Computed values

Crystal; Theory; Remark; d(Rh–H) in the adsorbate [Å]
RhH(PF₃)₃* on Al/Rh-terminated RhAl(110); rev-vdW-DF2; some starts fell apart, so it may be short-lived; 1.84